CaPd5 (P6/mmm)
functional: r2SCAN + SOC
remark: not checked against measurements
electron-phonon coupling constant λ: 0.427
λ_tr along the a axis: 0.430
c-axis transport electron–phonon coupling constant: 0.479
ω_ln (log-averaged phonon frequency): 10.3 meV

Si(100)-(2×1), with one H on each dimer atom, then modified (H replaced by F: 0.8 per nm²), recoil ejection of F from the surface, kick along the outward normal to the F atom, which has 1 F-Si bond to the surface and is outermost, 1.18 nm² cell at 0 K
functional: r2SCAN meta-GGA
bond length d_F–Si to the substrate before the impulse: 1.62 Å
initial Bader charge of the F recoil atom: -0.86 e

V3GeC (Cmcm), r2SCAN structure, axes a < c < b
functional: r2SCAN + Boltzmann transport with a constant mean free path
remark: this method missed its lab check; so anisotropic that a polycrystal's value can lie far from the mean
295 K ordinary Hall coeff. (low field, B along a, − for electrons, + for holes): -0.864 ×10⁻¹⁰ m³/C
ordinary Hall effect (OHE) coefficient in a weak b-axis magnetic field at 295 K (negative for electrons): -0.048 ×10⁻¹⁰ m³/C
normal Hall coefficient at 295 K in a weak magnetic field parallel to c (negative for n-type conduction): -7.89 ×10⁻¹⁰ m³/C
direction-averaged initial slope dρ_H/dB of the ordinary Hall resistivity at 295 K (negative if electron-like): -2.93 ×10⁻¹⁰ m³/C

reactant complex of the gas-phase protolysis Al(N(CH3)2)3 + HCOOH → Al(N(CH3)2)2(HCOO) + HN(CH3)2, multiplicity = 1
functional: ωB97X-D3(BJ)
Al-N bond length (bond that breaks during the reaction): 1.80 Å
Al-N Mayer bond order (bond broken by the reaction): 1.07
H-O bond length (bond that breaks during the reaction): 0.97 Å
H-O Mayer bond order (bond broken by the reaction): 0.90
Al-O bond distance (bond that forms during the reaction): 2.15 Å
Mayer bond order of the Al–O bond formed in the reaction: 0.34

wurtzite Al0.75Sc0.25N with Ga on 8.33% of the cation sites, stress-free, one quasi-random Al32Sc12Ga4N48 cell, uniform polarization reversal through the layered hexagonal structure
functional: HSE06 on r2SCAN+rVV10 geometries
remark: not checked against measurements
ferroelectric switching barrier: 138.5 meV per formula unit

gas-phase reaction Zr(iPr)(OMe)3 → ZrH(OMe)3 + propene
functional: PBE0-D3(BJ)
magnitude of the imaginary vibrational frequency at the first-order saddle point: 382 cm-1
breaking C-H bond length in the transition state: 1.759 Å
breaking Zr-C bond length in the transition state: 2.534 Å
transition-state Zr-H bond length (bond being formed): 1.915 Å

free-standing (010) slab of monoclinic (P21/c) ZrO₂ with 6 cation layers, surface loading of 3 H₂O for every 27 Å² of each face
functional: one-shot HSE06 on r2SCAN+rVV10 orbitals and geometries
remark: not checked against measurements; some molecules are loosely bound and turn easily; sensitive to the arrangement of H; the k-mesh can miss a band edge
electron affinity (EA) based on the bulk conduction band edge, averaged over the top and bottom surfaces: 1.19 eV

electron-induced dipolar dissociation of gaseous TaO(OH)₂ into O⁻ and Ta(OH)₂⁺
functional: B2GP-PLYP-D3(BJ)//ωB97X-D3(BJ)
remark: not checked against measurements; a ground state's spin is unsure
thermodynamic threshold (T = 0 K): 13.53 eV

HgNa₂Pb (Cmcm), r²SCAN geometry, cell setting with c < b < a
functional: r2SCAN + Boltzmann transport with a constant relaxation time
remark: this method missed its lab check on Hall coefficients for a constant mean free path; a component's sign depends on the scattering that is assumed; so anisotropic that a polycrystal's value can lie far from the mean
295 K ordinary Hall coeff. (low field, B along a, − for electrons, + for holes): -10.0 ×10⁻¹⁰ m³/C
ordinary Hall effect (OHE) coefficient in a weak b-axis magnetic field at 295 K (negative for electrons): 47.9 ×10⁻¹⁰ m³/C
normal Hall coefficient at 295 K in a weak magnetic field parallel to c (negative for n-type conduction): 34.4 ×10⁻¹⁰ m³/C
direction-averaged initial slope dρ_H/dB of the ordinary Hall resistivity at 295 K (negative if electron-like): 24.1 ×10⁻¹⁰ m³/C

free-standing (110) slab of monoclinic (P21/c) HfO₂ with 8 cation layers, O → 2 Cl substitution, 1 per 38 Å² on each side
functional: r2SCAN+rVV10
remark: not checked against measurements
γ_surf (mean of both faces, relative to the crystal and free HCl and H2O at 0 K): 0.9 J/m^2
ΔE vs. bulk m-phase (P21/c) and free HCl and H₂O at 0 K: 259.2 meV per cation
substitution energy per O replaced with 2 Cl, relative to the clean slab, with HCl as reactant and H₂O as by-product (negative if exothermic): -2.419 eV
abs. face-to-face vacuum-level offset: 0.00 eV
ΔIP vs. bare film (bulk VBM reference, mean of both surfaces): 2.67 eV

H at an interstitial site in amorphous Ga-Zn oxide (Ga:Zn = 1:2 at. ratio), simulation cell of 156 atoms, sample ID 1
functional: DD-PBE0 + transition-state theory with r2SCAN prefactors
remark: a learned potential made the glass; the activation energy is too high, to judge by measurements
log10 D (cm²/s) at 100 °C, q = +1: -18.2
log10 D (cm²/s) at 200 °C, q = +1: -14.8
log10 D (cm²/s) at 300 °C, q = +1: -12.6
log10 D (cm²/s) at 400 °C, q = +1: -11.0

uncharged aqueous species [MoF(OH)₃(H₂O)₂], octahedral, S = 1
functional: ωB97M-V/SMD//B3LYP-D4 with 12 explicit outer waters
net intrinsic atomic orbital charge of the outer-sphere water molecules: 0.04 e

BN (F-43m), P(B) defect, charge q = 0, n_def = 1×10²⁰ cm⁻³
functional: HSE06 (partly with r2SCAN force constants) + T-matrix and Boltzmann transport
remark: the same calculation in r2SCAN missed its lab check; from a small supercell, whose images affect the defect strongly
lattice thermal conductivity at 300 K with a boundary scattering length of 20 nm: 54.9 W m⁻¹ K⁻¹
lattice thermal conductivity at 300 K with a boundary scattering length of 100 nm: 127 W m⁻¹ K⁻¹
lattice thermal conductivity at 300 K with a boundary scattering length of 1000 nm: 230 W m⁻¹ K⁻¹

an isolated pair of neutral Rh and Ir atoms, lowest electronic state found, positive if the Ir end is positive
functional: scalar-relativistic r2SCAN
dipole moment with the atoms 1.5 Å apart: 0.22 D
dipole moment with the atoms 1.6 Å apart: 0.16 D
dipole moment with the atoms 1.8 Å apart: -1.73 D
dipole moment with the atoms 2 Å apart: -1.23 D
dipole moment with the atoms 2.2 Å apart: -1.69 D

pristine Ru(0001), reaction Hf(OtBu)4 → C16H35HfO4* + H* (by C-H scission; Hf(OtBu)4 = tetrakis(tert-butoxo)hafnium) at a full inhibitor layer of butanal (bound by butanal → C4H7O* + ½ H2; 3.8 per nm²), less one molecule per cell,, 10 Pa gas pressure, 1.57 nm² cell
functional: transition-state theory on rev-vdW-DF2//r2SCAN+rVV10
remark: not checked against measurements; assumes that the H is carried off; with estimated vibrations
log10 of the site-normalised net rate (s⁻¹) at 150 °C, parallel reactions not considered: -4.4
log10 of the site-normalised net rate (s⁻¹) at 250 °C, parallel reactions not considered: -4.7
log10 of the site-normalised net rate (s⁻¹) at 350 °C, parallel reactions not considered: -4.8

WCl₃ adspecies on the Si termination of tetragonal WSi₂(112)
functional: RPBE//rev-vdW-DF2
remark: the same calculation in rev-vdW-DF2 missed its lab check
E_ads (negative if bound): -3.88 eV
E_form (ref. W(s), HCl(g), H₂(g)): -2.40 eV

Pca2₁ Hf₀.₅Zr₀.₅O₂ with 3.12% Ba on cation sites, compensated by vacancies on 1.56% of O sites, single-domain (111) epitaxial film at +3% in-plane biaxial strain, single Zr₁₆Hf₁₅BaO₆₃ SQS, 1 ∥ long axis, 3 ∥ polarization defined relative to the fluorite phase
functional: r2SCAN+rVV10
remark: not checked against measurements; functionals disagree widely
piezoelectric charge constant d33,f of a clamped film, perpendicular to the film plane: -0.93 pm/V

SiO₂ in a low-density amorphous state, one HCl molecule, lowest-energy solute site in one amorphous cell, centred 3.22 Å from the nearest atom of the solute-free host, minimum solute–host separation r(H–O) = 1.97 Å
functional: rev-vdW-DF2 on r2SCAN+rVV10 geometries
remark: not checked against measurements; the glass is a bond-switching model
binding energy of the dissolved species in the host (free gas as zero, negative if bound): -0.41 eV

free pair of neutral arsenic and silver atoms, unrestricted formalism, lowest electronic state obtained
functional: scalar-relativistic Hartree-Fock
remark: the basis may hold a barely bound electron too tightly; unlike r2SCAN's
net number of unpaired electrons at 0.35 Å: 2

Ge-H cleavage reaction between the OH⁻ anion and SiGe in aqueous media (cluster model: Ge(SiH₃)(OH)₂-H), associative attack at 1 molar etchant, with 3 more water molecules included explicitly
functional: r2SCAN-D4/SMD//B3LYP-D4
remark: this method missed its lab check
Gibbs free energy of the product complex relative to the separated reactants at 25 °C: -22.6 kJ/mol

the reaction Rh(C2H4)* → Rh* + C2H4* on Si-terminated MnP-type RhSi(011) (axes b < a < c)
functional: rev-vdW-DF2
remark: this method missed its lab check
activation energy from the adsorbed reactant: 1.26 eV

gaseous TaBr5 in the saturated vapor over solid Ta2Br10, molecular crystal, space group C2/m, Z = 3 in the primitive cell
functional: r2SCAN+rVV10//rev-vdW-DF2
remark: the same calculation in rev-vdW-DF2 missed its lab check on differences between like compounds; melting and decomposition are ignored
mole fraction at T(P_vap = 1 Torr): 1

ZnMe2 adsorbed on TiN(111), with a full layer of NH in the places of the next N, molecular adsorption, coverage 1.08 nm⁻²
functional: r2SCAN+rVV10
remark: an idealized termination
shortest nonbonded Zn···H distance between adsorbate Zn and surface H: 2.64 Å

gas-phase reaction InMe2(iBu) → InHMe2 + Me2C=CH2
functional: ωB97M(2)//PBE0-D3(BJ)
remark: not checked against measurements
ΔH(298 K) of reaction: 87.4 kJ/mol